Calculated properties

Formula, Symmetry, Case, Method, Remark, Result
Ru2Si, Fm-3m, at p = 12 GPa, r²SCAN, -, density of states within about 0.2 eV of the Fermi level 0.967 states/eV per atom; mean Fermi velocity 5.453 10⁵ m/s
CoMn3, Pm-3m, -, r²SCAN, doubtful, density of states within about 0.2 eV of the Fermi level 1.282 states/eV per atom; mean Fermi velocity 3.042 10⁵ m/s; shear modulus (Hill average) 145.8 GPa; Young's modulus (Hill average) 377.7 GPa; elastic constant C11 401.4 GPa; elastic constant C12 261.4 GPa
Ga2Pd3B, Pmm2, -, r2SCAN+SOC, -, density of states within about 0.2 eV of the Fermi level 0.317 states/eV per atom
HgI, Cmme, -, LDA, -, density of states within about 0.2 eV of the Fermi level 0.879 states/eV per atom; mean Fermi velocity 3.173 10⁵ m/s
ordered W0.5Mo0.5Pt2, P4/mmm, "[001] axis strained by +2.4%, remaining dimensions unchanged", LDA, -, "density of states within about 0.2 eV of the Fermi level 0.673 states/eV per atom; energy relative to the unstrained cell 11.46 meV/atom; uniaxial stress, positive in tension 10.66 GPa"
Mo2Ti2CN3, Imm2, -, HSE12+SOC, -, density of states within about 0.2 eV of the Fermi level 0.369 states/eV per atom
Au3NiMg2, R-3m, -, optB88-vdW, -, density of states within about 0.2 eV of the Fermi level 0.540 states/eV per atom
CaF2-type CoSi2, -, [110]–[001] shear strain: +6.75%, LDA, -, density of states within about 0.2 eV of the Fermi level 0.346 states/eV per atom; mean Fermi velocity 7.231 10⁵ m/s; energy relative to the unstrained cell 17.48 meV/atom; shear stress 6.540 GPa
CoPt2Ni, P2/m, +2.4% biaxial strain in the (001) plane, r2SCAN+SOC, -, "density of states within about 0.2 eV of the Fermi level 0.574 states/eV per atom; largest spin moment on one atom 2.121 μB; largest orbital moment on one atom, in size 0.071 μB"
MnFeB2, Imm2, -, PBEsol, -, density of states within about 0.2 eV of the Fermi level 0.690 states/eV per atom; mean Fermi velocity 2.563 10⁵ m/s; shear modulus (Hill average) 158.1 GPa; Young's modulus (Hill average) 401.5 GPa; Poisson's ratio (Hill average) 0.270; longitudinal speed of sound in a polycrystal 8.676 km/s
HgGaSe2, R-3m, -, PBEsol, -, density of states within about 0.2 eV of the Fermi level 0.188 states/eV per atom; mean Fermi velocity 11.63 10⁵ m/s
Ca2Rh2Hg, Immm, on the lattice of Ca2Rh2Zn, r2SCAN+SOC, -, density of states within about 0.2 eV of the Fermi level 0.487 states/eV per atom
MoNb5, Cmmm, uniaxially strained by -3.6% along [010], LDA, -, "density of states within about 0.2 eV of the Fermi level 1.108 states/eV per atom; uniaxial stress, positive in tension -2.747 GPa"
Nb6Cr, C2/m, +0.5% uniaxial strain along [100], HSE12s, -, "density of states within about 0.2 eV of the Fermi level 0.923 states/eV per atom; energy relative to the unstrained cell 0.123 meV/atom; uniaxial stress, positive in tension 0.741 GPa"
ordered Ta0.5Nb0.5Ru3, P4/mmm, -, AM05, -, density of states within about 0.2 eV of the Fermi level 1.131 states/eV per atom
InAgS2, Pmn2_1, -, LDA, -, density of states within about 0.2 eV of the Fermi level 0.068 states/eV per atom
AlIn2, I4/mcm, -, r2SCAN+D3(BJ)-ATM, -, density of states within about 0.2 eV of the Fermi level 0.395 states/eV per atom
Au3Ca2Si, R-3m, at the lattice parameters of Ca2Pd3Si, PBEsol, -, density of states within about 0.2 eV of the Fermi level 0.350 states/eV per atom
CdSnS2, Amm2, -, rVV10, -, density of states within about 0.2 eV of the Fermi level 0.209 states/eV per atom; mean Fermi velocity 3.940 10⁵ m/s
Zn2Ni3Y, Cmmm, -, LDA, -, density of states within about 0.2 eV of the Fermi level 0.660 states/eV per atom
Pd3Mo, P6_3/mmc, -, PBEsol, -, density of states within about 0.2 eV of the Fermi level 0.898 states/eV per atom; shear modulus (Hill average) 94.39 GPa; Young's modulus (Hill average) 250.2 GPa; elastic constant C11 386.5 GPa; elastic constant C12 185.1 GPa; elastic constant C13 145.9 GPa
InCuNiNb, F-43m, at the lattice parameters of HfNiCuIn, LDA, -, density of states within about 0.2 eV of the Fermi level 0.573 states/eV per atom; mean Fermi velocity 3.614 10⁵ m/s; largest spin moment on one atom 0.000 μB
PdCaAs, P-6m2, -, PBEsol+SOC, -, density of states within about 0.2 eV of the Fermi level 0.455 states/eV per atom; mean Fermi velocity 6.175 10⁵ m/s
CoW, Pmma, under biaxial strain of -0.75% in the (001) plane, r2SCAN+rVV10, -, "density of states within about 0.2 eV of the Fermi level 0.811 states/eV per atom; mean Fermi velocity 4.050 10⁵ m/s; energy relative to the unstrained cell 2.675 meV/atom; mean in-plane stress, positive in tension -4.535 GPa"
Fe5Ga, C2/m, +1.6% uniaxial strain along [010], LDA, -, density of states within about 0.2 eV of the Fermi level 0.619 states/eV per atom; spin polarisation near the Fermi level 1.16 %; largest spin moment on one atom 2.319 μB
GaCo2Y3, P4/mmm, under biaxial strain of -2.25% in the (001) plane, HSE06, -, "density of states within about 0.2 eV of the Fermi level 0.400 states/eV per atom; spin polarisation near the Fermi level 6.67 %; largest spin moment on one atom 1.644 μB; energy relative to the unstrained cell 9.272 meV/atom; mean in-plane stress, positive in tension -3.022 GPa"
CuRhAg4, I422, -, HSE06, -, density of states within about 0.2 eV of the Fermi level 0.270 states/eV per atom
Cu2MgSrGe2, P-3m1, at the lattice parameters of SrMgZn2Ge2, HSE06, -, density of states within about 0.2 eV of the Fermi level 0.431 states/eV per atom
Cu2Hf, P6/mmm, -, r2SCAN+SOC, -, density of states within about 0.2 eV of the Fermi level 0.462 states/eV per atom; mean Fermi velocity 4.667 10⁵ m/s
InCuNiHf, F-43m, under biaxial strain of -3% in the (001) plane, HSE06, -, "density of states within about 0.2 eV of the Fermi level 0.296 states/eV per atom; mean Fermi velocity 5.382 10⁵ m/s; energy relative to the unstrained cell 15.03 meV/atom; mean in-plane stress, positive in tension -4.884 GPa"
HfTiAuCu, P4mm, -, HISS, -, density of states within about 0.2 eV of the Fermi level 0.384 states/eV per atom; mean Fermi velocity 5.145 10⁵ m/s
AlZn2CaSi, I-4m2, -, r2SCAN+SOC, -, density of states within about 0.2 eV of the Fermi level 0.174 states/eV per atom